First-principles data

formula & system & theory & remark & site spin magnetisation (Voronoi-cell integration) [electrons] \\
\hline
monoclinic hafnium oxide & Zr_Hf–Ba_Hf pair, charge -1, spin 1/2, about C1 symmetry, nucleus: Hf with 7 O at 2.04 to 2.21 Å, 2.16 Å from the atom with the most spin & PBEsol on HSE06 geometries & this charge is never the stable one & -0.005 \\
4H-silicon carbide & Ru_Si, 4H polytype, charge +1, spin 1/2, on the hexagonal site of Si, about C1 symmetry, nucleus: Si with 4 C at 1.88 to 1.91 Å, 3.1 Å from the atom with the most spin & r²SCAN on HSE06 geometries & sensitive to the k-mesh & 0.020 \\